Simulation summary

## InAl2GaAs2Sb2 in Pm, (010) in-plane biaxial strain of +0.75%
GGA-PBEsol results
atomic volume: 27.3 Å3/atom